Computed values

Compound	Space group	Functional	Remark	Result
SrAl$_2$C$_2$	#164	LMBJ	-	hole effective mass (harmonic mean over directions) 0.495 m_0
LaCu2BiO2Se2	P4mm	DFT-PBEsol	doubtful: the gap is so narrow that the bands may be inverted	hole effective mass (harmonic mean over directions) 0.977 m_0
Rb$_2$HgSe	#225	WC	-	hole effective mass (harmonic mean over directions) 0.798 m_0
Ba3Be3AsP2H3	R3	DFT (r2SCAN)	-	hole effective mass (harmonic mean over directions) 1.584 m_0; maximum zone-centre phonon frequency ω$_{max}$ of the modelled cell 1522 cm⁻¹; E$_{mix}$ (ref. BaBePH and BaBeAsH, both P3m1) 0.001 meV atom⁻¹
Ba$_4$N$_2$FI	#166	DFT-PBEsol	-	hole effective mass (harmonic mean over directions) 2.271 m_0; VRH shear modulus G 21.08 GPa; aggregate Young's modulus Y (VRH) 54.86 GPa; elastic constant C$_{11}$ 76.51 GPa; elastic constant C$_{12}$ 31.78 GPa
TlTaF$_6$	#148	rev-vdW-DF2	doubtful	hole effective mass (harmonic mean over directions) 0.935 m_0
PbCdSSe	P3m1	DFT-PBEsol	-	hole effective mass (harmonic mean over directions) 0.690 m_0; VRH shear modulus G 16.27 GPa; aggregate Young's modulus Y (VRH) 43.95 GPa; elastic constant C$_{11}$ 75.87 GPa; elastic constant C$_{12}$ 34.40 GPa
Li$_2$GeSe$_3$	#44	TASK	-	hole effective mass (harmonic mean over directions) 0.987 m_0
In5NP3As	Imm2	r2SCAN+D3(BJ)	doubtful: the gap is so narrow that the bands may be inverted	hole effective mass (harmonic mean over directions) 0.079 m_0
SrPbAlNbO$_6$	#216	DFT (r2SCAN)	-	hole effective mass (harmonic mean over directions) 0.957 m_0
Cs$_3$NbSe$_3$Te	#160	DFT (r2SCAN)	-	hole effective mass (harmonic mean over directions) 1.794 m_0; maximum zone-centre phonon frequency ω$_{max}$ of the modelled cell 316.9 cm⁻¹
CsKScInCl$_6$	#146	DFT-PBEsol	doubtful	hole effective mass (harmonic mean over directions) 0.935 m_0